We ran transition-state theory on optB88-vdW//r2SCAN+rVV10 (no better than guessing on published processes) on the initial uptake of (cyclopentadienyl)tris(dimethylamido)hafnium after the inhibitor butanal (100 Pa; a full layer wherever it stays) on bare W(110) versus amorphous SiO2 with 4.1 OH per nm² (precursor at 10 Pa) (remark: r2SCAN+rVV10 missed its lab check on sticking probabilities; first steps on ideal surfaces, not a film's selectivity; one patch of a glass that a learned potential made; the slab has a lower form; this approach missed its lab check on selectivity; uptake on W(110) may be too low) and found that its orders of magnitude by which uptake on W(110) is faster than on SiO2 at 150 °C is -24.3, its orders of magnitude by which uptake on W(110) is faster than on SiO2 at 250 °C is -21.8 and its orders of magnitude by which uptake on W(110) is faster than on SiO2 at 350 °C is -20.0.